At the HSE06 hybrid DFT level, the lithium–manganese complex (Li_Ga–Mn_Ga) in hexagonal GaN (charge +1, spin 1/2, about Cs symmetry, nucleus: Li with 3 N at 1.93 to 2.11 Å, part of the defect, 3.01 Å from the atom with the most spin) (remark: the ground state is unsure; may not be the lowest state of this charge; may be spin-contaminated) shows a smallest-magnitude principal value of the ⁷Li hyperfine tensor of 3.61 MHz, an A(⁷Li) principal value (middle in magnitude) of 9.16 MHz and a largest-magnitude principal value of the ⁷Li hyperfine tensor of 13.7 MHz.
According to r²SCAN+rVV10 on rescaled r²SCAN geometries, interstitial He in TaN (P-62m) (under 1 bar of He, if no compound forms) (remark: not checked against measurements) has a common logarithm of the equilibrium He-to-host atom ratio in solid solution at 100 °C of -73.8, a common logarithm of the equilibrium He-to-host atom ratio in solid solution at 400 °C of -43.7 and a common logarithm of the equilibrium He-to-host atom ratio in solid solution at 800 °C of -29.8.
At the DD-r²SCAN level, the aluminum–aluminum complex (Al_Si–Al_Si) in orthorhombic Si2N2O (No. 36) (lowest-energy structure taken separately for each charge) (remark: not checked against measurements) shows a trap level E_t − E_v (+1/0) of 0.89 eV, a dε(+1/0)/dP, referenced to the VBM of 13 meV/GPa and a pressure dependence of the (+1/0) level depth below E_C, d(E_C − E_T)/dP of 50 meV/GPa.
At the r²SCAN+rVV10 level, the reaction B-C + CH3OH → B-OCH3 + H-C of one molecule with one B-C bond in non-crystalline SiBCN with 8 atom % H (represented by Si28B24N54C8H10) (at one 1.6 Å bond picked as typical, with the attacked B bonded to 2 N and 1 C, and the leaving C to 2 B and 2 Si at angles of 92°, 118° and 121° to the bond, in the product) (remark: the glass is a bond-switching model) shows a net Bader charge of the boron atom under attack of 2.31 e, a q_Bader(leaving C) of -2.04 e, a Bader charge on the O atom of the molecule of -1.40 e and a Bader charge q(H) of the transferred atom of 0.05 e.
At the r²SCAN ΔSCF on r²SCAN+rVV10 geometries level, a C atom (bonded to H and 2 C; one of 5 alike) of intact adsorbed aniline on clean monoclinic HfO2(-111) surface (areal coverage of 0.76 per square nanometer) (remark: not checked against measurements) shows a carbon 1s core-level binding-energy shift relative to C bonded to H and 2 C in gaseous aniline, a mean over 5 such atoms of 0.08 eV, an initial-state part of the C 1s shift (relative to C bonded to H and 2 C in gaseous aniline, a mean over 5 such atoms) of 1.26 eV and a final-state (screening) part of the C 1s shift (relative to C bonded to H and 2 C in gaseous aniline, a mean over 5 such atoms) of -1.18 eV.
At the RPBE//rev-vdW-DF2 level, an adsorbed Cl atom on Si-terminated tetragonal WSi2(112) in the presence of preadsorbed O (12.1 atoms nm⁻²) (lateral cell area: 1.24 nm²) (remark: the same calculation in rev-vdW-DF2 missed its lab check on clean surfaces; the surface itself rearranges; the layer rearranges into a higher form than its reference, and a lower one may exist; may include a further rebuilding of the surface) shows an adsorption energy E_ads (negative = bound) of -2.96 eV and a ΔΔE_ads vs. clean surface (positive = weaker binding) of 0.53 eV.
At the r²SCAN+rVV10 level, a 3-atom Zn cluster on α-cristobalite SiO2(101) with 2.4 OSiMe3 and 2.4 OH per nm² (lowest flat-lying form) (remark: may include a change of the surface itself; an atom lies within the surface; the flat form isn't level) shows a shortest Zn-Zn distance in the cluster of 2.68 Å, a nearest-neighbour distance to surface H of 2.46 Å, a cluster charge by Bader (QTAIM) partitioning of 0.19 e, a net spin magnetisation of the cluster by Hirshfeld partitioning of 0.0 Bohr magnetons and a cluster–substrate binding energy excluding the relaxation of the detached cluster (positive = bound) of 0.70 eV.
According to ωB97M-V//ωB97X-D3(BJ), the gas-phase ligand exchange Rh(acac)(cod) + BCl3 → Rh(cod)Cl + BCl2OC(CH3)(CHC(CH3)(O)) (acac: acetylacetonate, cod: 1,5-cyclooctadiene) (remark: not checked against measurements) has a singlet TS enthalpy at 298 K with respect to the isolated reactants (step 2 of 2) of -46.0 kJ mol⁻¹.
According to r2SCAN meta-GGA, an O atom (bonded to 4 In; 3.42 Å from the defect) at interstitial H (charge -1; as a hydroxyl; nearest metals In at 2.4 Å, In at 2.7 Å, In at 2.7 Å, In at 2.8 Å and Zn at 2.8 Å) in amorphous In-Zn-O with In:Zn = 2:1 (remark: not checked against measurements; a learned potential made the glass; the structure isn't a minimum in HSE06; it may ionize in a larger cell; metals trap two of the electrons, and in HSE06 such forms are almost never as stable as charge +1; without the cell's charged background, about 0.2 eV higher per unit of positive charge; with the core hole its sign may differ) has an initial-state contribution to the O 1s binding energy shift from the average over O atoms in the defect-free film of -0.65 eV and an initial-state O 1s core-level binding energy shift relative to the same atom in the defect-free structure of -0.06 eV.
At the ωB97M-V/SMD//B3LYP-D4 level, the aqueous cleavage of the Si-O bond of SiF3-OSiH3 (a cluster model of SiO2) by water (helped by H2PO4⁻) (3 further explicit waters, etchant at 1 mol/L, associative path) (remark: this method missed its lab check) shows a ΔG(separated reactants → product complex) at 25 °C of -2.1 kJ mol⁻¹.
According to r2SCAN meta-GGA, the Σ59 (553)[1-10] symmetric tilt grain boundary in fcc Cu (pulled along its normal at 0 K with the lateral lattice held, 50-site bicrystal 2.5 Å across at its narrowest with boundaries 12 Å apart) (remark: not checked against measurements; the boundary gave way in part first, so it may depend much on the loading steps) has a Δσ_ITS relative to the perfect crystal pulled along the same direction in its primitive cell of -47.3 %.
At the rev-vdW-DF2 level, H2 adsorbed on Ir(111) precovered with 1.2 (Cp) per nm² (1.61 nm² cell) shows a H–H bond length in the adsorbate of 0.76 Å.